Computed values

crystal & symmetry & theory & volume [Å³/atom] \\
\hline
monoclinic bismuth manganite & C2/c & r2SCAN+U+rVV10 & 12 \\